First-principles data

hydroxylated monoclinic ZrO2(-111), with 4.5 bridging OH per nm², surface Zr atom (bonded to 7 O; 1.2 Å below the surface's top heavy atom; one of 3 alike) by r²SCAN on r²SCAN+rVV10 geometries -> Bader charge of Zr (ground state) 2.68 e, Bader charge of Zr (with the core hole, counting its charge) 2.71 e
an extra Zr atom in amorphous TiN, relaxed from the largest voids, mean over sites by r2SCAN meta-GGA (remark: a learned potential made the glass) -> Bader charge of Zr (at rest) 1.80 e, Bader volume of Zr (at rest) 12.3 Å³, magnetic moment of Zr (at rest) 0.0 μB, distance from Zr to its nearest atom (at rest) 2.10 Å
ordered Hf0.5Zr0.5O2 (space group #7), carbon-fluorine pair (C_O–F_O), polar orthorhombic phase, Hf and Zr in alternate (001) planes, charge +1, on the O site with 2 Zr at 2.04 to 2.16 Å and 1 Hf at 2.13 Å and the O site with 2 Hf at 2.04 to 2.13 Å and 1 Zr at 2.17 Å by r2SCAN meta-GGA -> Bader charge of Zr (one atom 1.8 Å from the defect's centre) 2.51 e, Bader charge of O (one atom 1.9 Å from the defect's centre) -1.16 e, Bader charge of Zr (one atom 2.5 Å from the defect's centre) 2.54 e, Bader charge of O (mean over 2 atoms 2.6 Å from the defect's centre) -1.33 e, Bader charge of Hf (one atom 2.7 Å from the defect's centre) 2.66 e, Bader charge of Hf (one atom 2.9 Å from the defect's centre) 2.67 e
Zr substituting for Ti in amorphous Ti42C17N41, avg. over sites by r2SCAN meta-GGA (remark: a learned potential made the glass) -> Bader charge of Zr 2.10 e, Bader volume of Zr 11.2 Å³, magnetic moment of Zr 0.0 μB, distance from Zr to its nearest atom 2.08 Å